Simulation summary

- polar o-ZrO2 co-doped with cation-site Nb (6.25%) and anion-site N (3.12%), cell relaxed to zero stress, single Zr30Nb2O62N2 SQS, all units switched together through Pbcm, oxygen penetrating the cation planes: r2SCAN+rVV10 mean travel of the anions relative to the cations 0.691 Å, effective charge of an anion over its travel -2.02 e
- polar orthorhombic (Pca21) HfO2 with Y on 6.25% of the cation sites and Nb on 6.25% of the cation sites, (001) film at +2% biaxial strain, one quasi-random Hf28Y2Nb2O64 cell, uniform polarization reversal with oxygen crossing the cation planes, through Pbcm: r2SCAN+rVV10 mean travel of the anions relative to the cations 0.728 Å, effective charge of an anion over its travel -2.09 e